{"compound": "one Na adatom on 6% biaxially tensile-strained free-standing monolayer 1H-MoS2 with two S vacancies, one on each face, as near as they can be", "system": "at the top of the penetration barrier", "method": "r²SCAN+rVV10", "remark": "the highest hop lies on one face, not in the crossing", "energy penalty for distorting the sheet [eV]": 1.15}
{"compound": "amorphous indium gallium oxide with an atomic In:Ga ratio of 1:5", "system": "Ga atom (neighbours O at 1.82, 1.83, 1.90, 2.15 and 2.26 Å; nearest metal Ga at 2.90 Å), quenched structure 7, no defects", "method": "DFT (r2SCAN)", "remark": "not checked against measurements; a learned potential made the glass", "initial-state gallium 1s core-electron binding energy minus its mean value in the film without defects [eV]": 0.31}
{"compound": "Si0.5Ge0.5(100)-2×1 with one H saturating the dangling bond of each dimer atom", "system": "etch step (*Si)2(*SiH)Ge(OH) + H2O(g) + H2O(g) → (*Si)2Ge(OH)2 + *SiH2 + H2O(g) (H2O breaking the Ge-Si dimer bond, with a second H2O as the proton's relay), Ge center, neighbors before reaction O (1.81 Å), Si (2.40 Å), Si (2.41 Å) and Si (2.46 Å), scission of the 2.46 Å bond, 1.22 nm² cell", "method": "r²SCAN+rVV10", "remark": "one random arrangement of the alloy", "length of the newly formed Ge–O bond in the product [Å]": 1.80, "length of the newly formed Si–H bond in the product [Å]": 1.48}
{"compound": "indium-doped ZrO2 in the polar Pca2_1 phase, In on 6.25% of cation sites with compensating V_O on 1.56% of O sites", "system": "(111) layer under equibiaxial strain of 0%, one Zr30In2O63 special quasi-random cell, domain-wall-free switching with interchange of spacer and polar sublayers", "method": "r²SCAN+rVV10", "remark": "not checked against measurements", "barrier height for polarization switching [meV per formula unit]": 35.1, "reaction energy of polarization switching, E_final − E_initial, without dopant rearrangement [meV per formula unit]": 9.6, "spontaneous polarization Ps (half the switched charge along c) [μC/cm²]": 49.6, "out-of-plane component of the spontaneous polarization (Ps) [μC/cm²]": 28.9}
{"compound": "reaction Al(CH3CH(CH2)CH3)(Cp)* → Al(Cp)* + CH3CH(CH2)CH3* on Al/Cu-terminated θ-CuAl2(101)", "method": "harmonic transition-state theory on rev-vdW-DF2", "remark": "this method missed its lab check on barriers", "log10 of the forward rate constant in s⁻¹ at 200 °C": 5.7, "log10 of the forward rate constant in s⁻¹ at 300 °C": 6.9, "log10 of the forward rate constant in s⁻¹ at 400 °C": 7.7, "lg(k_rev/s⁻¹) at 300 °C, site-normalised, unit coverages": 4.8}
{"compound": "HfZrO4", "space_group": "Pc", "system": "C on O's site next to C on O's site, polar orthorhombic phase, Hf and Zr in alternate (001) planes, charge +4, at a 4-fold site of O, C1 symmetry, local vibrational mode: the highest of 4, shared by the defect's C and C", "method": "RPBE at r²SCAN's lattice", "remark": "its lab check passed, but had no case like this; the structure may be metastable in r2SCAN", "wave number within the harmonic approximation [cm⁻¹]": 1473}
{"compound": "an O vacancy with added 2 F near the interface of monoclinic HfO2(001) on amorphous SiO2", "system": "5.9 Å into the monoclinic HfO2 from interface 1", "method": "hybrid DFT (HSE06)", "remark": "one site in one model; its depth differs with its charge", "integrated spin density in charge state +2 [μ_B]": 0.00}
{"compound": "Ge(110) with a single hydrogen atom chemisorbed on each first-layer germanium atom", "system": "etch step (*Ge)(*GeH)2GeCl + H2O(g) → (*Ge)(*GeH)GeCl(OH) + *GeH2 (H2O breaking the Ge-Ge chain bond), lateral cell size: 1.36 nm²", "method": "r²SCAN+rVV10", "change in the slab's outward dipole per simulation cell on going from the unreacted surface to the saddle point [e Å]": 0.21, "TS Hirshfeld charge (reacting O atom) [e]": -0.19, "TS Hirshfeld charge (reacting H atom) [e]": 0.03, "Δμ⊥ per cell (initial surface → adsorbed products, outward positive) [e Å]": 0.08}
{"compound": "GaAs", "system": "Ga-site Pt, charge -2, spin 1/2, about Cs symmetry, nucleus: Ga with 4 As at 2.42 to 2.47 Å, 3.89 Å from the atom with the most spin", "method": "hybrid DFT (HSE06)", "remark": "the isotropic part lacks core polarization", "⁶⁹Ga principal hyperfine coupling constant (smallest in magnitude) [MHz]": 110, "intermediate-magnitude principal value of the ⁶⁹Ga hyperfine tensor [MHz]": 111, "largest-magnitude principal value of the ⁶⁹Ga hyperfine tensor [MHz]": 123}
{"compound": "reaction Ru(dmbd)(CO)3(g) + Al(C2H5)3(g) → RuAl(s) + dmbd(g) + 3 C2H4(g) + 3 CO(g) + 3/2 H2(g)", "system": "dmbd: 2,3-dimethylbutadiene", "method": "r²SCAN+rVV10//rev-vdW-DF2", "remark": "this method missed its lab check, putting depositions too far uphill", "reaction energy (electronic) [eV]": 4.65, "reaction free energy at 200 °C with each gas at 1 bar [eV]": -0.19, "reaction free energy at 300 °C with each gas at 1 bar [eV]": -1.07, "reaction free energy at 400 °C with each gas at 1 bar [eV]": -1.94}
{"compound": "gaseous FeBr2(CO)4", "system": "name: dibromotetracarbonyliron", "method": "G0W0@ωB97X-D3(BJ)//ωB97X-D3(BJ)", "remark": "not checked against measurements", "vertical ionization energy from occupied level 1 (counted from the HOMO, degenerate levels as one) [eV]": 9.2, "vertical ionization energy from occupied level 2 (counted from the HOMO, degenerate levels as one) [eV]": 9.9, "vertical ionization energy from occupied level 3 (counted from the HOMO, degenerate levels as one) [eV]": 10.6, "vertical ionization energy from occupied level 4 (counted from the HOMO, degenerate levels as one) [eV]": 10.8, "vertical ionization energy from occupied level 5 (counted from the HOMO, degenerate levels as one) [eV]": 11.0, "vertical ionization energy from occupied level 6 (counted from the HOMO, degenerate levels as one) [eV]": 11.4}
{"compound": "oxygen vacancy (V_O) close to the interface between amorphous HfO2 and amorphous Al2O3", "system": "0.9 Å into the amorphous Al2O3 from interface 1, total charge +2, reaction: H in the O vacancy + H on a nearby anion → the vacancy + H2", "method": "HISS", "remark": "one path at one site in one model; the vacancy has moved by the end; the reactants have a lower arrangement; not checked against measurements", "energy change of the reaction (products minus reactants) [eV]": -2.06}
{"compound": "ZrSSe-on-SnSe2 bilayer, AbC BcA stacked, with the ZrSSe layer ordered S-Zr-Se upward", "system": "stacking listed bottom to top, anions in uppercase, layers strained to a common in-plane lattice constant", "method": "r²SCAN+rVV10", "remark": "not checked against measurements", "valence band maximum at 0.24 of the way from Γ to M relative to the upper vacuum level [eV]": -6.286, "fraction of the VBM state localized on layer 1 from the bottom [%]": 99, "fraction of the VBM state localized on layer 2 from the bottom [%]": 1, "CBM energy at the M point referenced to the top-surface vacuum level [eV]": -5.358, "proportion of the conduction-band-edge state localised in layer 1 from the bottom [%]": 58, "proportion of the conduction-band-edge state localised in layer 2 from the bottom [%]": 42}
{"compound": "reaction Ir(cod)(Cp)* + H* → Ir(cod)* + CpH* on Ir(211)", "system": "cod: 1,5-cyclooctadiene", "method": "rev-vdW-DF2", "remark": "the saddle is only one stage's, and another may be higher; the barrier may be far too high, as the path may not begin at the reactant's lowest pose; DFT didn't follow the whole path", "iridium-carbon distance in the activated complex (bond being broken) [Å]": 3.69, "r(C···H) of the newly forming bond in the transition structure [Å]": 1.11, "modulus of the imaginary harmonic frequency of the transition structure on a rigid slab [cm⁻¹]": 36, "net adsorbate charge at the transition state from Bader analysis [e]": 0.02, "zero-point energy correction to the forward activation energy [eV]": 0.00}
{"compound": "gas-phase reaction Sr(NEt2)2 → SrH(NEt2) + EtN=CHMe", "method": "PBE0-D3(BJ)", "remark": "not checked against measurements; the saddle lies below the separated products", "molar entropy of activation for one step at 298 K and 1 bar [J/(mol K)]": -5}
{"compound": "amorphous InGaZnO_x (In/Ga/Zn molar ratio 1/2/1)", "system": "Zn atom (bonded to 4 O; to 6 O without the defect; 2.67 Å from the defect) at an O vacancy holding two H (charge +2; as one H on metal and a hydroxyl; the missing O was bonded to 2 Ga and 1 Zn; nearest metals Ga at 1.6 Å, Zn at 2.7 Å, Ga at 2.8 Å, Ga at 2.8 Å and Ga at 3.1 Å)", "method": "LAK on r²SCAN geometries", "remark": "such values missed their lab check; a learned potential made the glass", "electric quadrupole interaction constant C_Q(⁶⁷Zn) [MHz]": -15.0}
{"compound": "Pb-substituted GaAs (F-43m, Ga-site dopant fraction 6.25%, dopant concentration 1.4×10²¹ cm⁻³)", "system": "periodic dopants in the neutral charge state, lattice vectors of the r2SCAN-relaxed undoped host, spin-orbit effects omitted", "method": "LAK on r²SCAN geometries", "remark": "not checked against measurements; its carriers are neither clearly free nor bound; the conduction band edge is ill-defined", "change in energy on doping of the lowest component of the split majority-spin conduction band edge [eV]": -0.599, "spectral weight of the lowest sublevel of the split conduction band edge (majority spin) [%]": 39, "2nd-lowest majority-spin CBM sublevel shift (doped minus undoped) [eV]": 0.096, "spectral weight of level 2 (second-lowest in energy) of the split conduction band edge, majority spin [%]": 59}
{"compound": "crystalline InAlP2 (P-4m2) with 6.8×10²⁰ cm⁻³ of Sn impurities at 6.25% In-site occupancy", "system": "ordered alloy, neutral dopants in a periodic supercell, undoped r2SCAN lattice parameters, without SOC", "method": "LAK on r²SCAN geometries", "remark": "not checked against measurements; its carriers are neither clearly free nor bound", "computed doping-induced band gap change between the host-like band edges [eV]": -0.029}
{"compound": "amorphous InGaZnO4 (cooled at 270 K/ps)", "system": "O atom (bonded to 1 In and 2 Ga; 3.73 Å from the defect) at an O vacancy (charge +2; the missing O was bonded to 1 In and 2 Ga; nearest metals Ga at 2.0 Å, In at 2.1 Å, In at 2.8 Å, Ga at 3.0 Å and Ga at 3.1 Å)", "method": "HSE06 on r²SCAN geometries", "remark": "such values missed their lab check; a learned potential made the glass", "nuclear quadrupole coupling constant C_Q of ¹⁷O [MHz]": 6.59}
{"compound": "amorphous gallium zinc oxide with an atomic Ga:Zn ratio of 1:5", "system": "O atom (bonded to 1 Ga and 2 Zn at 1.80 to 1.98 Å), quenched structure 3, no defects", "method": "r²SCAN with semicore states", "remark": "such values missed their lab check; a learned potential made the glass", "nuclear quadrupole coupling constant C_Q of ¹⁷O [MHz]": 4.84}
{"compound": "Ru interstitial in a-WO3", "system": "+1 charge state, Fermi level at the middle of the gap, averaged over supercells using the most stable site in each", "method": "PBEsol on r²SCAN geometries", "remark": "not checked against measurements; a learned potential made the glass; the glass settled further in some cells; charge or spin leaves the guest in some cells", "solution energy with respect to elemental bulk Ru [eV]": 0.69, "dissolution energy with respect to a free Ru atom [eV]": -7.08}
{"compound": "cubic OsAl", "space_group": "Pm-3m, no. 221", "system": "free-standing (111) slab, 0.43 nm thick,, 5 atomic layers, Al-terminated on both sides, T = 300 K, transport along [1-21]", "method": "RPBE on rescaled r²SCAN geometries", "remark": "not checked against measurements; functionals differ widely on its moments", "ballistic-limit G/W [G₀/nm]": 5.79, "ballistic conductance per unit cross-sectional area [×10¹⁵ S/m²]": 1.02, "area-normalized ballistic conductance relative to bulk": 0.764, "electrical conductivity normalized to the bulk value for the same constant relaxation time": 0.489}
{"compound": "H-terminated Si(100)-(2×1) (one H per dimer atom)", "system": "band of the Hf-N stretch of N bonded to two C and Hf (mixed with the rock of CH3 bonded to C; 3 modes per cell) at the reacting site after the step Si-H* + Hf(NEtMe)4 → Si-Hf(NEtMe)3* + HNEtMe, slab model with a cell area of 1.2 nm²", "method": "DFT (PBEsol)", "remark": "the product may have lower forms", "bond length averaged over the stretching bonds [Å]": 2.006}
{"compound": "carbon vacancy close to the interface between a SiO2 overlayer and 4H-SiC(1-100)", "system": "5.6 Å into the 4H-SiC from interface 2, at a site bonded to 4 Si, Fermi level at the VBM of 4H-SiC, against graphite", "method": "DFT (r2SCAN)", "remark": "one site in one model; not checked against measurements", "defect formation energy in charge state +2 [eV]": 2.40, "defect formation energy in charge state +1 [eV]": 3.53, "defect formation energy in charge state 0 [eV]": 4.93, "defect formation energy in charge state -1 [eV]": 7.14, "defect formation energy in charge state -2 [eV]": 9.50}